MoSi2 (I4/mmm), free-standing 0.46 nm diameter [100] nanowire, 4 atoms per repeat, as Mo2Si2, 300 K, current along the wire by PBEsol + non-self-consistent spin-orbit coupling on rescaled r2SCAN geometries (remark: not checked against measurements; functionals differ widely on its moments) => ballistic conductance (Fermi level shifted by -0.2 eV) 3.09 G₀, ballistic conductance (Fermi level shifted by -0.1 eV) 3.01 G₀, ballistic conductance (Fermi level shifted by +0.1 eV) 3.33 G₀, ballistic conductance (Fermi level shifted by +0.2 eV) 3.52 G₀